PBE0-D3(BJ) predicts that gaseous NbCl4(NHtBu) has a shortest Nb-Cl distance (centre to ligand) of 2.299 Å, a longest Nb-Cl distance (centre to ligand) of 2.342 Å, a Nb-N distance (centre to ligand) of 1.893 Å, an intrinsic atomic orbital charge on the central Nb of 1.35 e and a Bader charge on the central Nb of 2.46 e.